Relaxed structures from a DFT study of the reaction SiH2Cl* → SiH2* + Cl* (decomposition of an adsorbed fragment; the group's Cl moves to a surface Si atom that is three or more bonds from its site, and its Si atom bonds to a surface Si atom that is two bonds from its site) at the two atoms of one dimer (Si-SiH2Cl and Ge-Cl) on otherwise clean Si(001)-2×1

They can include metastable forms and reference structures, such as a clean host or a free molecule. Learned potentials proposed many of the starting structures, and made any amorphous part.

A slab (Cl2GeH34Si112), relaxed in r2SCAN+rVV10 with the first 64 atoms held:
149
Lattice="15.3748 0 0 0 15.3748 0 0 0 25" pbc="T T F"
H 1.922 0.789 6
H 5.766 0.789 6
H 9.609 0.789 6
H 13.453 0.789 6
H 1.922 3.055 6
H 5.766 3.055 6
H 9.609 3.055 6
H 13.453 3.055 6
H 1.922 4.633 6
H 5.766 4.633 6
H 9.609 4.633 6
H 13.453 4.633 6
H 1.922 6.899 6
H 5.766 6.899 6
H 9.609 6.899 6
H 13.453 6.899 6
H 1.922 8.476 6
H 5.766 8.476 6
H 9.609 8.476 6
H 13.453 8.476 6
H 1.922 10.742 6
H 5.766 10.742 6
H 9.609 10.742 6
H 13.453 10.742 6
H 1.922 12.32 6
H 5.766 12.32 6
H 9.609 12.32 6
H 13.453 12.32 6
H 1.922 14.586 6
H 5.766 14.586 6
H 9.609 14.586 6
H 13.453 14.586 6
Si 1.922 1.922 6.968
Si 5.766 1.922 6.968
Si 9.609 1.922 6.968
Si 13.453 1.922 6.968
Si 1.922 5.766 6.968
Si 5.766 5.766 6.968
Si 9.609 5.766 6.968
Si 13.453 5.766 6.968
Si 1.922 9.609 6.968
Si 5.766 9.609 6.968
Si 9.609 9.609 6.968
Si 13.453 9.609 6.968
Si 1.922 13.453 6.968
Si 5.766 13.453 6.968
Si 9.609 13.453 6.968
Si 13.453 13.453 6.968
Si 0 1.922 8.327
Si 3.844 1.922 8.327
Si 7.687 1.922 8.327
Si 11.531 1.922 8.327
Si 0 5.766 8.327
Si 3.844 5.766 8.327
Si 7.687 5.766 8.327
Si 11.531 5.766 8.327
Si 0 9.609 8.327
Si 3.844 9.609 8.327
Si 7.687 9.609 8.327
Si 11.531 9.609 8.327
Si 0 13.453 8.327
Si 3.844 13.453 8.327
Si 7.687 13.453 8.327
Si 11.531 13.453 8.327
Si 3.861 -0.001 9.687
Si 7.623 -0.001 9.683
Si 11.543 -0.001 9.691
Si 15.31 0 9.684
Si 3.902 3.842 9.678
Si 7.671 3.843 9.685
Si 11.588 3.845 9.69
Si 15.355 3.843 9.685
Si 3.858 7.687 9.684
Si 7.633 7.687 9.682
Si 11.561 7.686 9.68
Si 15.312 7.687 9.685
Si 3.902 11.534 9.677
Si 7.673 11.533 9.683
Si 11.593 11.532 9.686
Si 15.358 11.533 9.684
Si 1.89 -0.001 10.942
Si 1.95 3.843 10.938
Si 1.891 7.688 10.944
Si 9.596 7.685 10.93
Si 1.952 11.531 10.94
Si 9.637 11.535 10.947
Si 9.571 15.37 10.95
Si 9.63 3.848 10.958
Si 13.424 0 11.146
Si 5.788 3.835 11.129
Si 13.481 3.841 11.145
Si 5.741 7.688 11.131
Si 5.788 11.542 11.126
Si 13.485 11.535 11.142
Si 5.739 15.372 11.145
Si 13.43 7.687 11.15
Si 9.655 9.603 12.244
Si 1.926 1.922 12.266
Si 9.607 1.919 12.278
Si 1.921 5.763 12.268
Si 9.637 5.778 12.271
Si 1.924 9.611 12.271
Si 9.607 13.45 12.288
Si 1.926 13.452 12.269
Si 5.745 5.758 12.527
Si 5.747 9.621 12.52
Si 5.766 1.922 12.551
Si 13.455 1.919 12.558
Si 13.455 5.758 12.556
Si 13.459 9.618 12.552
Si 5.769 13.449 12.556
Si 13.455 13.455 12.557
Si 7.797 9.586 13.71
Si 0.115 1.813 13.805
Si 7.787 1.801 13.815
Si 3.74 2.031 13.802
Si 11.423 2.012 13.812
Si 3.735 5.653 13.802
Si 11.42 5.657 13.794
Si 7.776 5.796 13.76
Si 0.11 5.87 13.808
Si 0.11 9.503 13.808
Si 3.74 9.724 13.805
Si 11.424 9.734 13.781
Si 3.741 13.341 13.805
Si 11.429 13.349 13.818
Si 0.113 13.558 13.807
Si 7.789 13.554 13.829
Si 2.867 -0.001 14.539
Si 1.001 3.843 14.541
Si 8.714 3.806 14.543
Si 2.861 7.689 14.532
Si 1.001 11.53 14.543
Si 10.528 15.366 14.547
Si 8.719 11.55 14.575
Ge 10.868 7.701 14.933
Si 8.413 7.706 14.979
Si 10.922 3.841 15.248
Si 0.645 -0.001 15.261
Si 3.228 3.842 15.27
Si 0.64 7.687 15.262
Si 3.227 11.532 15.275
Si 10.948 11.528 15.273
Si 8.301 15.371 15.279
Cl 11.581 7.712 17.003
H 6.028 7.729 17.08
Si 7.488 7.998 17.102
Cl 7.734 9.999 17.584
H 8.135 7.191 18.16

A slab (Cl2GeH34Si112), relaxed in r2SCAN+rVV10 with the first 64 atoms held:
149
Lattice="15.3748 0 0 0 15.3748 0 0 0 25" pbc="T T F"
H 1.922 0.789 6
H 5.766 0.789 6
H 9.609 0.789 6
H 13.453 0.789 6
H 1.922 3.055 6
H 5.766 3.055 6
H 9.609 3.055 6
H 13.453 3.055 6
H 1.922 4.633 6
H 5.766 4.633 6
H 9.609 4.633 6
H 13.453 4.633 6
H 1.922 6.899 6
H 5.766 6.899 6
H 9.609 6.899 6
H 13.453 6.899 6
H 1.922 8.476 6
H 5.766 8.476 6
H 9.609 8.476 6
H 13.453 8.476 6
H 1.922 10.742 6
H 5.766 10.742 6
H 9.609 10.742 6
H 13.453 10.742 6
H 1.922 12.32 6
H 5.766 12.32 6
H 9.609 12.32 6
H 13.453 12.32 6
H 1.922 14.586 6
H 5.766 14.586 6
H 9.609 14.586 6
H 13.453 14.586 6
Si 1.922 1.922 6.968
Si 5.766 1.922 6.968
Si 9.609 1.922 6.968
Si 13.453 1.922 6.968
Si 1.922 5.766 6.968
Si 5.766 5.766 6.968
Si 9.609 5.766 6.968
Si 13.453 5.766 6.968
Si 1.922 9.609 6.968
Si 5.766 9.609 6.968
Si 9.609 9.609 6.968
Si 13.453 9.609 6.968
Si 1.922 13.453 6.968
Si 5.766 13.453 6.968
Si 9.609 13.453 6.968
Si 13.453 13.453 6.968
Si 0 1.922 8.327
Si 3.844 1.922 8.327
Si 7.687 1.922 8.327
Si 11.531 1.922 8.327
Si 0 5.766 8.327
Si 3.844 5.766 8.327
Si 7.687 5.766 8.327
Si 11.531 5.766 8.327
Si 0 9.609 8.327
Si 3.844 9.609 8.327
Si 7.687 9.609 8.327
Si 11.531 9.609 8.327
Si 0 13.453 8.327
Si 3.844 13.453 8.327
Si 7.687 13.453 8.327
Si 11.531 13.453 8.327
Si 3.862 0 9.689
Si 7.622 0 9.684
Si 11.546 0 9.686
Si 15.313 0 9.681
Si 3.902 3.841 9.68
Si 7.67 3.842 9.686
Si 11.59 3.845 9.687
Si 15.359 3.843 9.682
Si 3.857 7.687 9.687
Si 7.629 7.688 9.682
Si 11.557 7.687 9.681
Si 15.312 7.688 9.683
Si 3.902 11.534 9.68
Si 7.67 11.533 9.687
Si 11.59 11.53 9.687
Si 15.359 11.533 9.682
Si 1.891 0 10.943
Si 9.576 0 10.942
Si 1.951 3.844 10.942
Si 1.889 7.688 10.945
Si 9.59 7.687 10.934
Si 1.951 11.532 10.941
Si 9.633 3.846 10.952
Si 9.633 11.529 10.952
Si 13.427 0 11.139
Si 5.788 3.833 11.135
Si 13.485 3.843 11.137
Si 5.741 7.687 11.137
Si 13.429 7.688 11.145
Si 5.788 11.542 11.135
Si 13.485 11.532 11.137
Si 5.739 0 11.15
Si 1.923 1.923 12.269
Si 9.614 1.919 12.275
Si 1.919 5.763 12.271
Si 9.64 5.774 12.264
Si 1.92 9.612 12.27
Si 9.64 9.601 12.263
Si 1.923 13.453 12.269
Si 9.613 13.456 12.276
Si 13.46 1.922 12.545
Si 5.744 5.756 12.533
Si 13.461 5.759 12.547
Si 5.744 9.618 12.533
Si 13.462 9.616 12.548
Si 13.46 13.453 12.545
Si 5.767 1.921 12.563
Si 5.767 13.454 12.562
Si 0.108 1.817 13.804
Si 7.802 1.803 13.818
Si 3.733 2.031 13.811
Si 11.437 2.019 13.801
Si 3.731 5.657 13.804
Si 11.429 5.653 13.78
Si 7.784 5.79 13.753
Si 0.107 5.874 13.811
Si 0.108 9.5 13.81
Si 7.784 9.583 13.752
Si 3.731 9.719 13.803
Si 11.429 9.722 13.781
Si 3.733 13.346 13.812
Si 11.437 13.355 13.802
Si 0.107 13.556 13.804
Si 7.8 13.571 13.818
Si 2.84 0.001 14.54
Si 10.557 0 14.545
Si 0.991 3.846 14.543
Si 8.736 3.807 14.543
Si 2.857 7.688 14.542
Si 0.991 11.528 14.543
Si 8.734 11.566 14.542
Ge 10.876 7.687 14.931
Si 8.426 7.687 14.988
Si 10.952 3.843 15.245
Si 10.95 11.531 15.245
Si 0.616 0 15.263
Si 8.332 -0.001 15.279
Si 3.215 3.848 15.271
Si 0.63 7.687 15.274
Si 3.215 11.528 15.269
Cl 11.56 7.687 17.015
Cl 5.477 7.764 16.966
Si 7.548 7.699 17.144
H 7.884 6.466 17.894
H 7.958 8.902 17.905

A slab (Cl2GeH34Si112), relaxed in r2SCAN+rVV10 with the first 64 atoms held:
149
Lattice="15.3748 0 0 0 15.3748 0 0 0 25" pbc="T T F"
H 1.922 0.789 6
H 5.766 0.789 6
H 9.609 0.789 6
H 13.453 0.789 6
H 1.922 3.055 6
H 5.766 3.055 6
H 9.609 3.055 6
H 13.453 3.055 6
H 1.922 4.633 6
H 5.766 4.633 6
H 9.609 4.633 6
H 13.453 4.633 6
H 1.922 6.899 6
H 5.766 6.899 6
H 9.609 6.899 6
H 13.453 6.899 6
H 1.922 8.476 6
H 5.766 8.476 6
H 9.609 8.476 6
H 13.453 8.476 6
H 1.922 10.742 6
H 5.766 10.742 6
H 9.609 10.742 6
H 13.453 10.742 6
H 1.922 12.32 6
H 5.766 12.32 6
H 9.609 12.32 6
H 13.453 12.32 6
H 1.922 14.586 6
H 5.766 14.586 6
H 9.609 14.586 6
H 13.453 14.586 6
Si 1.922 1.922 6.968
Si 5.766 1.922 6.968
Si 9.609 1.922 6.968
Si 13.453 1.922 6.968
Si 1.922 5.766 6.968
Si 5.766 5.766 6.968
Si 9.609 5.766 6.968
Si 13.453 5.766 6.968
Si 1.922 9.609 6.968
Si 5.766 9.609 6.968
Si 9.609 9.609 6.968
Si 13.453 9.609 6.968
Si 1.922 13.453 6.968
Si 5.766 13.453 6.968
Si 9.609 13.453 6.968
Si 13.453 13.453 6.968
Si 0 1.922 8.327
Si 3.844 1.922 8.327
Si 7.687 1.922 8.327
Si 11.531 1.922 8.327
Si 0 5.766 8.327
Si 3.844 5.766 8.327
Si 7.687 5.766 8.327
Si 11.531 5.766 8.327
Si 0 9.609 8.327
Si 3.844 9.609 8.327
Si 7.687 9.609 8.327
Si 11.531 9.609 8.327
Si 0 13.453 8.327
Si 3.844 13.453 8.327
Si 7.687 13.453 8.327
Si 11.531 13.453 8.327
Si 3.879 0 9.693
Si 7.653 0.001 9.695
Si 11.578 0.001 9.675
Si 15.331 0 9.677
Si 3.889 3.843 9.673
Si 7.65 3.844 9.68
Si 11.567 3.842 9.695
Si 15.345 3.841 9.691
Si 3.876 7.688 9.692
Si 7.639 7.688 9.687
Si 11.567 7.688 9.672
Si 15.329 7.688 9.674
Si 3.889 11.532 9.674
Si 7.651 11.531 9.681
Si 11.565 11.531 9.697
Si 15.344 11.533 9.691
Si 9.631 0.003 10.942
Si 1.942 3.843 10.943
Si 1.902 7.688 10.94
Si 9.612 7.692 10.928
Si 1.941 11.531 10.942
Si 1.905 15.373 10.942
Si 9.6 3.845 10.956
Si 9.598 11.527 10.964
Si 13.452 0 11.131
Si 5.765 3.842 11.124
Si 13.459 3.833 11.148
Si 13.446 7.688 11.12
Si 5.766 11.532 11.126
Si 13.458 11.541 11.15
Si 5.764 0 11.156
Si 5.756 7.689 11.157
Si 1.92 1.92 12.268
Si 9.611 1.919 12.282
Si 1.921 5.767 12.268
Si 9.58 5.781 12.254
Si 1.918 9.608 12.268
Si 9.575 9.594 12.274
Si 1.923 13.452 12.271
Si 9.615 13.462 12.276
Si 5.76 1.933 12.549
Si 5.761 5.749 12.542
Si 13.475 5.77 12.529
Si 5.76 9.627 12.549
Si 13.474 9.603 12.533
Si 5.76 13.442 12.549
Si 13.453 1.908 12.559
Si 13.453 13.467 12.559
Si 11.431 5.765 13.74
Si 0.108 1.804 13.807
Si 11.429 1.788 13.825
Si 3.735 2.031 13.804
Si 7.783 2.026 13.807
Si 3.739 5.657 13.8
Si 7.796 5.703 13.772
Si 0.111 5.877 13.806
Si 0.11 9.494 13.809
Si 11.434 9.607 13.752
Si 3.733 9.722 13.8
Si 7.787 9.676 13.798
Si 3.736 13.337 13.808
Si 7.789 13.359 13.798
Si 0.109 13.564 13.806
Si 11.427 13.59 13.821
Si 0.979 3.84 14.538
Si 10.5 3.79 14.537
Si 2.856 7.688 14.534
Si 0.984 11.529 14.541
Si 10.502 11.587 14.538
Si 2.862 15.372 14.539
Si 8.668 0.005 14.552
Si 8.246 7.682 14.973
Ge 10.69 7.683 14.993
Si 8.285 3.866 15.22
Si 8.294 11.527 15.217
Si 10.894 0.001 15.294
Si 3.203 3.846 15.256
Si 0.632 7.684 15.274
Si 3.207 11.525 15.271
Si 0.639 15.371 15.271
Cl 11.462 7.665 17.036
H 5.977 7.183 17.084
Si 7.43 7.488 17.155
H 8.13 6.413 17.894
Cl 7.645 9.248 18.199

A slab (Cl2GeH34Si112), relaxed in r2SCAN+rVV10 with the first 64 atoms held:
149
Lattice="15.3748 0 0 0 15.3748 0 0 0 25" pbc="T T F"
H 1.922 0.789 6
H 5.766 0.789 6
H 9.609 0.789 6
H 13.453 0.789 6
H 1.922 3.055 6
H 5.766 3.055 6
H 9.609 3.055 6
H 13.453 3.055 6
H 1.922 4.633 6
H 5.766 4.633 6
H 9.609 4.633 6
H 13.453 4.633 6
H 1.922 6.899 6
H 5.766 6.899 6
H 9.609 6.899 6
H 13.453 6.899 6
H 1.922 8.476 6
H 5.766 8.476 6
H 9.609 8.476 6
H 13.453 8.476 6
H 1.922 10.742 6
H 5.766 10.742 6
H 9.609 10.742 6
H 13.453 10.742 6
H 1.922 12.32 6
H 5.766 12.32 6
H 9.609 12.32 6
H 13.453 12.32 6
H 1.922 14.586 6
H 5.766 14.586 6
H 9.609 14.586 6
H 13.453 14.586 6
Si 1.922 1.922 6.968
Si 5.766 1.922 6.968
Si 9.609 1.922 6.968
Si 13.453 1.922 6.968
Si 1.922 5.766 6.968
Si 5.766 5.766 6.968
Si 9.609 5.766 6.968
Si 13.453 5.766 6.968
Si 1.922 9.609 6.968
Si 5.766 9.609 6.968
Si 9.609 9.609 6.968
Si 13.453 9.609 6.968
Si 1.922 13.453 6.968
Si 5.766 13.453 6.968
Si 9.609 13.453 6.968
Si 13.453 13.453 6.968
Si 0 1.922 8.327
Si 3.844 1.922 8.327
Si 7.687 1.922 8.327
Si 11.531 1.922 8.327
Si 0 5.766 8.327
Si 3.844 5.766 8.327
Si 7.687 5.766 8.327
Si 11.531 5.766 8.327
Si 0 9.609 8.327
Si 3.844 9.609 8.327
Si 7.687 9.609 8.327
Si 11.531 9.609 8.327
Si 0 13.453 8.327
Si 3.844 13.453 8.327
Si 7.687 13.453 8.327
Si 11.531 13.453 8.327
Si 3.88 0 9.693
Si 7.654 0 9.696
Si 11.576 0 9.676
Si 15.33 0 9.677
Si 3.889 3.843 9.674
Si 7.65 3.844 9.68
Si 11.567 3.843 9.696
Si 15.345 3.841 9.69
Si 3.876 7.687 9.692
Si 7.639 7.688 9.687
Si 11.568 7.688 9.673
Si 15.33 7.688 9.674
Si 3.889 11.532 9.674
Si 7.65 11.531 9.68
Si 11.567 11.532 9.696
Si 15.345 11.534 9.69
Si 1.906 0 10.941
Si 9.63 0 10.946
Si 1.941 3.843 10.942
Si 1.902 7.687 10.942
Si 9.612 7.688 10.928
Si 1.94 11.532 10.942
Si 9.599 3.846 10.957
Si 9.599 11.529 10.957
Si 13.452 0 11.132
Si 5.766 3.843 11.124
Si 13.46 3.834 11.149
Si 13.447 7.688 11.121
Si 5.765 11.532 11.124
Si 13.46 11.541 11.149
Si 5.765 0 11.158
Si 5.757 7.688 11.156
Si 1.921 1.921 12.268
Si 9.61 1.919 12.283
Si 1.922 5.765 12.268
Si 9.576 5.779 12.261
Si 1.922 9.61 12.267
Si 9.576 9.596 12.262
Si 1.921 13.454 12.269
Si 9.61 13.456 12.282
Si 5.76 1.934 12.55
Si 5.761 5.748 12.545
Si 13.48 5.771 12.532
Si 5.761 9.627 12.545
Si 13.48 9.604 12.532
Si 5.76 13.441 12.55
Si 13.452 1.909 12.559
Si 13.452 13.467 12.559
Si 11.435 5.763 13.741
Si 11.435 9.613 13.741
Si 0.109 1.809 13.806
Si 11.427 1.789 13.824
Si 3.735 2.037 13.805
Si 7.784 2.026 13.809
Si 3.737 5.658 13.796
Si 7.791 5.696 13.785
Si 0.115 5.88 13.811
Si 0.116 9.493 13.811
Si 3.736 9.719 13.796
Si 7.791 9.679 13.785
Si 3.735 13.34 13.805
Si 7.784 13.349 13.809
Si 0.109 13.565 13.806
Si 11.427 13.587 13.824
Si 2.863 0.001 14.536
Si 0.985 3.844 14.538
Si 10.497 3.79 14.539
Si 2.871 7.688 14.543
Si 0.985 11.53 14.539
Si 10.497 11.587 14.539
Si 8.664 0 14.553
Si 8.252 7.688 14.959
Ge 10.694 7.688 14.98
Si 8.286 3.861 15.234
Si 8.286 11.514 15.234
Si 0.641 -0.001 15.266
Si 10.889 0.001 15.292
Si 3.209 3.852 15.261
Si 0.64 7.687 15.282
Si 3.208 11.525 15.261
Cl 5.373 7.699 17.003
Cl 11.461 7.688 17.032
Si 7.452 7.689 17.149
H 7.827 6.468 17.898
H 7.839 8.901 17.904

A slab (Cl2GeH34Si112), relaxed in r2SCAN+rVV10 with the first 64 atoms held:
149
Lattice="15.3748 0 0 0 15.3748 0 0 0 25" pbc="T T F"
H 1.922 0.789 6
H 5.766 0.789 6
H 9.609 0.789 6
H 13.453 0.789 6
H 1.922 3.055 6
H 5.766 3.055 6
H 9.609 3.055 6
H 13.453 3.055 6
H 1.922 4.633 6
H 5.766 4.633 6
H 9.609 4.633 6
H 13.453 4.633 6
H 1.922 6.899 6
H 5.766 6.899 6
H 9.609 6.899 6
H 13.453 6.899 6
H 1.922 8.476 6
H 5.766 8.476 6
H 9.609 8.476 6
H 13.453 8.476 6
H 1.922 10.742 6
H 5.766 10.742 6
H 9.609 10.742 6
H 13.453 10.742 6
H 1.922 12.32 6
H 5.766 12.32 6
H 9.609 12.32 6
H 13.453 12.32 6
H 1.922 14.586 6
H 5.766 14.586 6
H 9.609 14.586 6
H 13.453 14.586 6
Si 1.922 1.922 6.968
Si 5.766 1.922 6.968
Si 9.609 1.922 6.968
Si 13.453 1.922 6.968
Si 1.922 5.766 6.968
Si 5.766 5.766 6.968
Si 9.609 5.766 6.968
Si 13.453 5.766 6.968
Si 1.922 9.609 6.968
Si 5.766 9.609 6.968
Si 9.609 9.609 6.968
Si 13.453 9.609 6.968
Si 1.922 13.453 6.968
Si 5.766 13.453 6.968
Si 9.609 13.453 6.968
Si 13.453 13.453 6.968
Si 0 1.922 8.327
Si 3.844 1.922 8.327
Si 7.687 1.922 8.327
Si 11.531 1.922 8.327
Si 0 5.766 8.327
Si 3.844 5.766 8.327
Si 7.687 5.766 8.327
Si 11.531 5.766 8.327
Si 0 9.609 8.327
Si 3.844 9.609 8.327
Si 7.687 9.609 8.327
Si 11.531 9.609 8.327
Si 0 13.453 8.327
Si 3.844 13.453 8.327
Si 7.687 13.453 8.327
Si 11.531 13.453 8.327
Si 3.88 0 9.693
Si 7.653 -0.001 9.695
Si 11.577 -0.001 9.674
Si 15.33 0 9.677
Si 3.89 3.843 9.674
Si 7.651 3.845 9.681
Si 11.563 3.844 9.698
Si 15.344 3.842 9.691
Si 3.876 7.687 9.692
Si 7.639 7.687 9.687
Si 11.567 7.686 9.672
Si 15.329 7.688 9.674
Si 3.889 11.532 9.673
Si 7.651 11.531 9.679
Si 11.568 11.533 9.694
Si 15.345 11.534 9.69
Si 1.905 0.002 10.942
Si 1.942 3.845 10.942
Si 1.902 7.688 10.941
Si 9.612 7.683 10.928
Si 1.942 11.532 10.943
Si 9.631 15.372 10.942
Si 9.596 3.849 10.965
Si 9.601 11.531 10.954
Si 13.451 0 11.131
Si 5.767 3.844 11.127
Si 13.457 3.834 11.149
Si 13.446 7.687 11.12
Si 5.766 11.533 11.123
Si 13.46 11.542 11.148
Si 5.765 0 11.156
Si 5.757 7.686 11.158
Si 1.923 1.924 12.269
Si 9.614 1.913 12.278
Si 1.919 5.767 12.27
Si 9.569 5.782 12.275
Si 1.922 9.609 12.269
Si 9.582 9.596 12.25
Si 1.921 13.455 12.269
Si 9.611 13.456 12.281
Si 5.761 1.933 12.55
Si 13.473 5.771 12.532
Si 5.763 9.627 12.543
Si 13.477 9.605 12.529
Si 5.762 13.441 12.549
Si 13.451 1.908 12.559
Si 5.763 5.748 12.552
Si 13.45 13.467 12.559
Si 11.431 5.766 13.749
Si 11.432 9.611 13.737
Si 0.108 1.81 13.804
Si 11.426 1.785 13.823
Si 3.736 2.039 13.807
Si 7.789 2.019 13.802
Si 3.735 5.652 13.801
Si 7.787 5.699 13.809
Si 0.109 5.879 13.809
Si 0.111 9.496 13.808
Si 3.739 9.72 13.801
Si 7.8 9.674 13.77
Si 3.736 13.342 13.804
Si 7.785 13.348 13.808
Si 0.107 13.567 13.806
Si 11.426 13.588 13.826
Si 2.864 0.002 14.537
Si 0.985 3.844 14.537
Si 10.497 3.788 14.537
Si 2.858 7.687 14.534
Si 0.981 11.533 14.539
Si 10.497 11.585 14.536
Si 8.668 15.371 14.553
Si 8.249 7.698 14.977
Ge 10.694 7.692 14.989
Si 8.292 3.847 15.231
Si 8.284 11.508 15.227
Si 0.642 0.001 15.264
Si 10.893 0 15.299
Si 3.207 3.848 15.271
Si 0.635 7.688 15.274
Si 3.205 11.529 15.26
Cl 11.498 7.706 17.021
H 6.036 8.448 17.076
Si 7.438 7.959 17.156
H 8.257 8.926 17.921
Cl 7.419 6.168 18.171

A slab (Cl2GeH36Si112), relaxed in r2SCAN+rVV10 with the first 64 atoms held:
151
Lattice="15.3748 0 0 0 15.3748 0 0 0 25" pbc="T T F"
H 1.922 0.789 6
H 5.766 0.789 6
H 9.609 0.789 6
H 13.453 0.789 6
H 1.922 3.055 6
H 5.766 3.055 6
H 9.609 3.055 6
H 13.453 3.055 6
H 1.922 4.633 6
H 5.766 4.633 6
H 9.609 4.633 6
H 13.453 4.633 6
H 1.922 6.899 6
H 5.766 6.899 6
H 9.609 6.899 6
H 13.453 6.899 6
H 1.922 8.476 6
H 5.766 8.476 6
H 9.609 8.476 6
H 13.453 8.476 6
H 1.922 10.742 6
H 5.766 10.742 6
H 9.609 10.742 6
H 13.453 10.742 6
H 1.922 12.32 6
H 5.766 12.32 6
H 9.609 12.32 6
H 13.453 12.32 6
H 1.922 14.586 6
H 5.766 14.586 6
H 9.609 14.586 6
H 13.453 14.586 6
Si 1.922 1.922 6.968
Si 5.766 1.922 6.968
Si 9.609 1.922 6.968
Si 13.453 1.922 6.968
Si 1.922 5.766 6.968
Si 5.766 5.766 6.968
Si 9.609 5.766 6.968
Si 13.453 5.766 6.968
Si 1.922 9.609 6.968
Si 5.766 9.609 6.968
Si 9.609 9.609 6.968
Si 13.453 9.609 6.968
Si 1.922 13.453 6.968
Si 5.766 13.453 6.968
Si 9.609 13.453 6.968
Si 13.453 13.453 6.968
Si 0 1.922 8.327
Si 3.844 1.922 8.327
Si 7.687 1.922 8.327
Si 11.531 1.922 8.327
Si 0 5.766 8.327
Si 3.844 5.766 8.327
Si 7.687 5.766 8.327
Si 11.531 5.766 8.327
Si 0 9.609 8.327
Si 3.844 9.609 8.327
Si 7.687 9.609 8.327
Si 11.531 9.609 8.327
Si 0 13.453 8.327
Si 3.844 13.453 8.327
Si 7.687 13.453 8.327
Si 11.531 13.453 8.327
Si 15.317 -0.001 9.681
Si 3.888 3.847 9.69
Si 7.647 3.847 9.688
Si 11.542 3.849 9.709
Si 15.339 3.841 9.693
Si 3.883 7.68 9.675
Si 7.648 7.684 9.683
Si 11.586 7.675 9.658
Si 15.343 7.685 9.668
Si 3.879 11.537 9.67
Si 7.651 11.534 9.667
Si 11.589 11.547 9.671
Si 15.355 11.537 9.687
Si 3.875 15.372 9.701
Si 7.649 15.373 9.703
Si 11.548 15.367 9.7
Si 1.894 0 10.945
Si 1.919 7.687 10.927
Si 9.636 7.657 10.903
Si 9.62 11.569 10.901
Si 1.93 3.847 10.957
Si 9.575 3.872 11
Si 1.941 11.525 10.959
Si 9.596 15.354 10.999
Si 13.446 3.828 11.145
Si 5.774 3.852 11.149
Si 5.756 7.666 11.135
Si 13.463 7.682 11.106
Si 5.761 11.545 11.101
Si 13.472 11.556 11.132
Si 13.438 15.369 11.145
Si 5.765 15.37 11.171
Si 9.711 9.613 12.112
Si 1.913 1.918 12.281
Si 9.592 1.926 12.301
Si 1.943 5.78 12.261
Si 9.543 5.814 12.336
Si 1.977 9.592 12.265
Si 9.592 13.416 12.334
Si 1.913 13.455 12.281
Si 13.452 5.767 12.52
Si 5.744 9.622 12.468
Si 13.494 9.611 12.488
Si 5.763 1.933 12.565
Si 13.443 1.909 12.569
Si 5.771 5.762 12.585
Si 5.761 13.426 12.567
Si 13.434 13.46 12.578
Si 7.866 9.609 13.471
Si 11.462 9.66 13.674
Si 0.1 1.796 13.823
Si 11.413 1.803 13.832
Si 3.732 2.028 13.813
Si 7.781 2.025 13.837
Si 3.72 5.694 13.787
Si 0.103 5.807 13.764
Si 11.43 5.783 13.775
Si 0.127 9.573 13.751
Si 3.759 9.671 13.797
Si 3.732 13.341 13.811
Si 11.391 13.489 13.834
Si 0.099 13.571 13.824
Si 7.767 5.783 13.919
Si 7.756 13.32 13.894
Si 1.021 3.808 14.543
Si 1.041 11.568 14.539
Si 10.497 3.81 14.572
Si 2.856 15.371 14.552
Si 8.67 15.366 14.593
Si 3.194 7.68 14.945
Ge 10.743 7.766 14.941
Si 0.784 7.693 15.007
Si 8.299 7.882 14.998
Si 8.448 11.299 15.001
Si 10.842 11.502 14.978
Si 3.231 3.862 15.241
Si 3.253 11.508 15.246
Si 10.89 15.345 15.233
Si 8.291 3.87 15.254
Si 0.634 15.371 15.287
H 0.25 7.699 16.397
H 11.393 11.414 16.361
Si 7.636 9.625 16.525
H 6.149 9.696 16.457
Cl 3.91 7.636 16.899
Cl 11.602 7.833 16.958
H 8.059 9.608 17.951
